First-principles data

Co3IrN (Pm-3m) | r²SCAN | net magnetic moment: 1.29 μB per atom
Rh₃Al₄ (No. 166) | PBEsol+DMFT | largest lasting moment of a d shell in the paramagnet: 0.041 μB | largest instantaneous moment of a d shell: 1.117 μB | mass enhancement of the quasiparticles: 1.050
RhRu₇ (No. 225) | r2SCAN-L | density of states within about 0.2 eV of the Fermi level: 1.039 states/eV per atom
Ag₂PbSiO₄ (No. 82), at 16 GPa | r²SCAN | volume: 12.7 Å³ per atom
Zn₄SSe₃ (No. 38), -0.5% uniaxial strain along [010] | PET-OMat-S (machine-learned potential) | volume: 22.7 Å³ per atom
Ca₃HfMn₂O₉ (No. 164) | PBEsol+DMFT | largest lasting moment of a d shell in the paramagnet: 2.901 μB | largest instantaneous moment of a d shell: 3.110 μB
Sb₂AsS₂ (No. 12), +1.5% biaxial strain in the (100) plane | rVV10 | calculated smallest direct gap: 0.263 eV
TaMoCo5Pt (P4/mmm) | r²SCAN | formation energy: -0.06 eV per atom
WCu₁₂ (No. 204) | SevenNet-l3i5 (machine-learned potential) | volume: 12.6 Å³ per atom
Cd₅Zn₂Se₃Te₄ (No. 160) | MACE-MPA-0 (machine-learned potential) | volume: 31.9 Å³ per atom
Ca₃Ag₂Sn (No. 123) | HSE | volume: 26.8 Å³ per atom
full-Heusler MnCo₂Al, -1.6% biaxial strain in the (110) plane | GGA-PBEsol | volume: 10.9 Å³ per atom